Calculated properties

harmonic transition-state theory on r²SCAN+rVV10//rev-vdW-DF2 predicts that the reaction Al(CH3CH(CH2)CH3)3Cl* → Al(CH3CH(CH2)CH3)2Cl* + CH3CH(CH2)CH3* on Al-terminated γ-TiAl(110) (remark: the same calculation in rev-vdW-DF2 missed its lab check on barriers; only an estimate, as no saddle converged; the slab's lower magnetic state isn't used) has a 200 °C forward rate constant, log10(k/s⁻¹) of 8.0, a 300 °C forward rate constant, log10(k/s⁻¹) of 8.9, a 400 °C forward rate constant, log10(k/s⁻¹) of 9.6 and a log10 of the reverse rate coefficient in s⁻¹ per surface site at 300 °C, for unit coverages of the reacting species of 5.1.
harmonic transition-state theory on RPBE//rev-vdW-DF2 gives the decomposition of surface-bound CCHCH2CC to surface-bound CCHCHCC and hydrogen adatom on Ru(0001) a 200 °C forward rate constant, log10(k/s⁻¹) of 4.4, a 300 °C forward rate constant, log10(k/s⁻¹) of 5.9, a 400 °C forward rate constant, log10(k/s⁻¹) of 7.0 and a log10 of the reverse rate coefficient in s⁻¹ per surface site at 300 °C, for unit coverages of the reacting species of 4.5.
harmonic transition-state theory on RPBE//rev-vdW-DF2 predicts that the reaction CH3CH2C(C)(O)CHCHC* → CH3CH2C(O)CHCHC* + C* on Rh(211) has a 200 °C forward rate constant, log10(k/s⁻¹) of 4.8, a 300 °C forward rate constant, log10(k/s⁻¹) of 6.3, a 400 °C forward rate constant, log10(k/s⁻¹) of 7.3 and a log10 of the reverse rate coefficient in s⁻¹ per surface site at 300 °C, for unit coverages of the reacting species of 0.7.
harmonic transition-state theory on RPBE//rev-vdW-DF2 predicts that the reaction CH3C(C)CH2* + O* → CH3C(C)CH* + OH* on Mo(110) has a log₁₀(k1/s⁻¹), forward step, per site with θ = 1 for each adsorbed reactant, T = 200 °C of 0.1, a log₁₀(k1/s⁻¹), forward step, per site with θ = 1 for each adsorbed reactant, T = 300 °C of 2.3, a log₁₀(k1/s⁻¹), forward step, per site with θ = 1 for each adsorbed reactant, T = 400 °C of 3.9 and a log10 of the reverse rate coefficient in s⁻¹ per surface site at 300 °C, for unit coverages of the reacting species of 7.1.
harmonic transition-state theory on r²SCAN+rVV10//rev-vdW-DF2 predicts that the reaction CH3CHCH* + O* → CH3CHC* + OH* on Co(0001) (remark: the same calculation in rev-vdW-DF2 missed its lab check on barriers) has a log₁₀(k1/s⁻¹), forward step, per site with θ = 1 for each adsorbed reactant, T = 200 °C of 3.8, a log₁₀(k1/s⁻¹), forward step, per site with θ = 1 for each adsorbed reactant, T = 300 °C of 5.5, a log₁₀(k1/s⁻¹), forward step, per site with θ = 1 for each adsorbed reactant, T = 400 °C of 6.7 and a log10 of the reverse rate coefficient in s⁻¹ per surface site at 300 °C, for unit coverages of the reacting species of 4.7.
harmonic transition-state theory on r²SCAN+rVV10//rev-vdW-DF2 predicts that the decomposition of surface-bound IrO3 to surface-bound IrO2 and oxygen adatom on Ir(111) (remark: the same calculation in rev-vdW-DF2 missed its lab check on barriers) has a 200 °C forward rate constant, log10(k/s⁻¹) of 9.2, a 300 °C forward rate constant, log10(k/s⁻¹) of 9.8, a 400 °C forward rate constant, log10(k/s⁻¹) of 10.2 and a log10 of the reverse rate coefficient in s⁻¹ per surface site at 300 °C, for unit coverages of the reacting species of 1.6.
harmonic transition-state theory on RPBE//rev-vdW-DF2 predicts that the reaction CH3NH* → CH3* + NH* on Si-terminated hexagonal MoSi2(10-11) has a 200 °C forward rate constant, log10(k/s⁻¹) of -9.9, a 300 °C forward rate constant, log10(k/s⁻¹) of -5.8, a 400 °C forward rate constant, log10(k/s⁻¹) of -2.8 and a log10 of the reverse rate coefficient in s⁻¹ per surface site at 300 °C, for unit coverages of the reacting species of -10.3.
harmonic transition-state theory on rev-vdW-DF2 gives the surface reaction Al(CH3CH(CH2)CH3)(CH3)(ads) → Al(CH3CH(CH2)CH3)(ads) + CH3(ads) on the Al termination of Al3Ti(110) (remark: this method missed its lab check on barriers; no saddle, as the path falls straight to the products) a 200 °C forward rate constant, log10(k/s⁻¹) of 11.5, a 300 °C forward rate constant, log10(k/s⁻¹) of 11.6, a 400 °C forward rate constant, log10(k/s⁻¹) of 11.7 and a log10 of the reverse rate coefficient in s⁻¹ per surface site at 300 °C, for unit coverages of the reacting species of 11.2.
harmonic transition-state theory on RPBE//rev-vdW-DF2 predicts that the reaction CH2NH2* → CH2NH* + H* on Mo/N-terminated β-Mo2N(001) (remark: the program warned about an electronic state) has a 200 °C forward rate constant, log10(k/s⁻¹) of 2.2, a 300 °C forward rate constant, log10(k/s⁻¹) of 4.0 and a 400 °C forward rate constant, log10(k/s⁻¹) of 5.4.
harmonic transition-state theory on r²SCAN+rVV10//rev-vdW-DF2 predicts that the elementary step Si(CH3)2(CHCH2)* → Si(CH3)(CHCH2)* + CH3* on θ-CuAl2(001) with Al termination (remark: the same calculation in rev-vdW-DF2 missed its lab check on barriers) has a 200 °C forward rate constant, log10(k/s⁻¹) of 0.1, a 300 °C forward rate constant, log10(k/s⁻¹) of 2.3, a 400 °C forward rate constant, log10(k/s⁻¹) of 3.9 and a log10 of the reverse rate coefficient in s⁻¹ per surface site at 300 °C, for unit coverages of the reacting species of 2.6.
harmonic transition-state theory on RPBE//rev-vdW-DF2 gives the reaction Ru(EtCp)* → Ru* + (EtCp)* on Al-terminated RuAl(100) (remark: no saddle, and the path may rise further) a 200 °C forward rate constant, log10(k/s⁻¹) of -4.3, a 300 °C forward rate constant, log10(k/s⁻¹) of -1.3, a 400 °C forward rate constant, log10(k/s⁻¹) of 0.9 and a log10 of the reverse rate coefficient in s⁻¹ per surface site at 300 °C, for unit coverages of the reacting species of 10.6.
harmonic transition-state theory on RPBE//rev-vdW-DF2 gives SiFI2* decomposition to SiI2* + F* on the Si termination of C49-TiSi2(021) in the a < c < b cell setting (remark: the surface itself rearranges; only an estimate, as no saddle converged) a 200 °C forward rate constant, log10(k/s⁻¹) of 3.5, a 300 °C forward rate constant, log10(k/s⁻¹) of 5.1 and a 400 °C forward rate constant, log10(k/s⁻¹) of 6.3.
harmonic transition-state theory on RPBE//rev-vdW-DF2 predicts that AlH2(CH2CHCH2)* dissociation into AlH2* and CH2CHCH2* on the Al/Co-terminated CoAl(110) surface has a 200 °C forward rate constant, log10(k/s⁻¹) of 0.1, a 300 °C forward rate constant, log10(k/s⁻¹) of 2.0, a 400 °C forward rate constant, log10(k/s⁻¹) of 3.3, a log10 of the reverse rate coefficient in s⁻¹ per surface site at 300 °C, for unit coverages of the reacting species of 4.6 and a log10 of the reactive sticking probability at 300 °C of 0.0.